First-principles data

orthorhombic Li2GaAlO4 [C2221, no. 20], Sn_Ga, 1-in-4 replacement by r2SCAN -> total magnetic moment per cell 0.999 Bohr magnetons, highest spin moment of any atom 0.222 Bohr magnetons